First-principles data

formula  system  theory  remark  optical permittivity perpendicular to c  optical permittivity along c
Al0.75Sc0.25N (wurtzite), Ga content 33.3% of cation sites  unstressed, disorder represented by a single Al20Ga16Sc12N48 quasirandom cell  LDA  the same calculation in r2SCAN+rVV10 missed its lab check  5.53  5.74
wurtzite AlN with Y on 25% of the cation sites  stress-free, one quasi-random Al36Y12N48 cell  r²SCAN+rVV10  this method missed its lab check  4.96  5.05
vacancy-compensated Be-doped wurtzite Al0.67Sc0.33N (Be on 18.8% of cation sites, vacancies on 6.25% of N sites)  unstressed, disorder represented by a single Al23Sc16Be9N45 quasirandom cell  GGA-PBEsol  the same calculation in r2SCAN+rVV10 missed its lab check  5.44  5.81
wurtzite Al0.67Sc0.33N with In on 8.33% of the cation sites  stress-free, one quasi-random Al28Sc16In4N48 cell  HSE  the same calculation in r2SCAN+rVV10 missed its lab check  4.88  5.11
Zr-doped wurtzite AlN with Zr on 6.25% of cation sites and charge-compensating vacancies on 2.08% of cation sites  (0001) film, in-plane biaxial strain 0%, a single quasi-random Al44Zr3N48 configuration  GGA-PBEsol  the same calculation in r2SCAN+rVV10 missed its lab check  4.83  5.10
AlN (wurtzite), B content 16.7% of cation sites  unstressed, disorder represented by a single Al40B8N48 quasirandom cell  r²SCAN+rVV10  this method missed its lab check  4.34  4.52
Li-Hf co-doped wurtzite AlN with 2.08% Li and 4.17% Hf on the cation sites  unstressed, disorder represented by a single Al45Hf2LiN48 quasirandom cell  GGA-PBEsol  the same calculation in r2SCAN+rVV10 missed its lab check  4.71  4.97
Zr-doped wurtzite Al0.75Sc0.25N with Zr on 6.25% of cation sites and charge-compensating vacancies on 2.08% of cation sites  (0001) film, in-plane biaxial strain -3%, a single quasi-random Al32Sc12Zr3N48 configuration  LDA  the same calculation in r2SCAN+rVV10 missed its lab check  5.44  5.74
Si-doped wurtzite AlN with Si on 6.25% of cation sites and charge-compensating vacancies on 2.08% of cation sites  (0001) film, in-plane biaxial strain 0%, a single quasi-random Al44Si3N48 configuration  LDA  the same calculation in r2SCAN+rVV10 missed its lab check  4.47  4.68
Mg-Hf co-doped wurtzite AlN with 8.33% Mg and 8.33% Hf on the cation sites  (0001) film, in-plane biaxial strain 0%, a single quasi-random Al40Mg4Hf4N48 configuration  r²SCAN+rVV10  this method missed its lab check  4.49  4.74
Li-Si co-doped wurtzite GaN with 4.17% Li and 8.33% Si on the cation sites  unstressed, disorder represented by a single Ga42Si4Li2N48 quasirandom cell  r²SCAN  the same calculation in r2SCAN+rVV10 missed its lab check  5.24  5.39
wurtzite Al0.75Sc0.25N with 8.33% of the anions replaced by P  unstressed, disorder represented by a single Al36Sc12P4N44 quasirandom cell  HSE  the same calculation in r2SCAN+rVV10 missed its lab check  5.06  5.41